Calculated properties

formula & symmetry & case & theory & result \\
\hline
Pb4Te3S & Cmmm, no. 65 & - & PET-MAD-S 1.6 (machine-learned potential) & enthalpy of formation -0.32 eV/atom \\
sodium titanium niobium oxide NaTiNb2O6 & P4/mmm, no. 123 & - & GGA-PBEsol & net magnetization 0.21 μB per atom \\
HTiS2 & Cmcm, no. 63 & - & GGA-PBEsol & DOS within ~0.2 eV of E_F 0.385 states/eV per atom \\
cobalt nickel silicide CoNiSi4 & P4/mmm, no. 123 & -3% biaxial strain in the (001) plane & CHGNet 0.3.0 (machine-learned potential) & volume 12.8 A^3/atom \\